Calculated properties

According to r2SCAN meta-GGA, Ti3IrN in Imma has an average Bader charge of Ti of 1.52 e, an average Bader charge of Ir of -2.67 e and an average Bader charge of N of -1.91 e.

According to r2SCAN meta-GGA, Sc11Rh4In9 in Cmmm has an average Bader charge of Sc of 1.45 e, an average Bader charge of Rh of -1.74 e and an average Bader charge of In of -1.00 e.

At the r2SCAN meta-GGA level, MgPdPt₂O₆ in Cmmm shows an average Bader charge of Mg of 1.77 e, an average Bader charge of Pd of 0.95 e, an average Bader charge of Pt of 1.60 e and an average Bader charge of O of -0.99 e.

According to r2SCAN meta-GGA, ordered CaIrGa₁.₅Al₀.₅ in Cm has an average Bader charge of Ca of 1.40 e, an average Bader charge of Ir of -2.24 e, an average Bader charge of Ga of 0.06 e and an average Bader charge of Al of 1.50 e.

According to r2SCAN meta-GGA, Na₂LiAgSe₂ in Ibam has an average Bader charge of Na of 0.85 e, an average Bader charge of Li of 0.88 e, an average Bader charge of Ag of 0.13 e and an average Bader charge of Se of -1.35 e.

At the r2SCAN meta-GGA level, Mg3InGa12 in P4/mmm shows an average Bader charge of Mg of 1.58 e, an average Bader charge of In of 0.23 e and an average Bader charge of Ga of -0.41 e.

At the r2SCAN meta-GGA level, Rb₂CuAsO₄ in P2₁/m shows an average Bader charge of Rb of 0.87 e, an average Bader charge of Cu of 0.57 e, an average Bader charge of As of 2.73 e and an average Bader charge of O of -1.26 e.

According to r2SCAN+U+rVV10, (O2)Mn2F9 in C2/c has an average Bader charge of Mn of 2.27 e, an average Bader charge of O of 0.32 e and an average Bader charge of F of -0.58 e.

At the r2SCAN meta-GGA level, Ti₆PtZn₅ in Cmmm shows an average Bader charge of Ti of 1.09 e, an average Bader charge of Pt of -2.08 e and an average Bader charge of Zn of -0.89 e.

According to r2SCAN meta-GGA, Hf₂Co₂PdAl₅ in P4/mbm has an average Bader charge of Hf of 1.43 e, an average Bader charge of Co of -3.13 e, an average Bader charge of Pd of -1.49 e and an average Bader charge of Al of 0.98 e.

At the r2SCAN+rVV10 level, GaAlSb2 in P-4m2 shows an average Bader charge of Ga of 0.39 e, an average Bader charge of Al of 1.81 e and an average Bader charge of Sb of -1.10 e.

According to r2SCAN meta-GGA, Sr₂Pd₆CuGe in C2/m has an average Bader charge of Sr of 1.43 e, an average Bader charge of Pd of -0.52 e, an average Bader charge of Cu of -0.05 e and an average Bader charge of Ge of 0.32 e.

According to r2SCAN meta-GGA, Pb3Al2F12 in P21/c has an average Bader charge of Pb of 1.65 e, an average Bader charge of Al of 2.64 e and an average Bader charge of F of -0.85 e.

According to r2SCAN+rVV10, Sc₅AsTe₅ in C2/m has an average Bader charge of Sc of 1.62 e, an average Bader charge of As of -1.85 e and an average Bader charge of Te of -1.25 e.

At the r2SCAN meta-GGA level, Zr5CoZn4 in P4/mmm shows an average Bader charge of Zr of 1.14 e, an average Bader charge of Co of -1.29 e and an average Bader charge of Zn of -1.10 e.

According to r2SCAN meta-GGA, Cs₃Rb₄AgF₈ in C2/m has an average Bader charge of Cs of 0.89 e, an average Bader charge of Rb of 0.89 e, an average Bader charge of Ag of 0.73 e and an average Bader charge of F of -0.87 e.